At the r2SCAN+rVV10 level, neutral v(P) (site 4 of 5) in InGaAl3P5 (space group Cm) (30-atom supercell) shows a total spin moment per cell of 1 Bohr magnetons and a largest local spin magnetic moment μ_spin of 0.098 Bohr magnetons.